Within GGA-PBEsol, the (0001) surface of cadmium monoxide (CdO) (No. 194) (slab thickness = 4.7 Å) is found to have a surface energy γ of 0.56 J m-2. Experiment gives CdO (Fm-3m) a mean surface energy of 0.5 J/m² (rough surface enthalpy from heat of dissolution of powder, heat of solution calorimetry). Within MACE-MPA-0 (machine-learned potential), an In4Sc5Zr(101) slab (No. 123) (slab thickness = 9.7 Å) is found to have a surface energy γ of 1.22 J m-2. Within MACE-MPA-0 (machine-learned potential), a CrLaOSe2(010) slab (No. 12) (slab thickness = 7.7 Å) is found to have a surface energy γ of 0.74 J m-2. a HgSiTe4Tl2(001) slab (No. 121) (slab thickness = 7.0 Å) was studied in LDA (remark: doubtful: it includes the strain energy of another functional's geometry), where its surface energy γ equals 0.68 J m-2.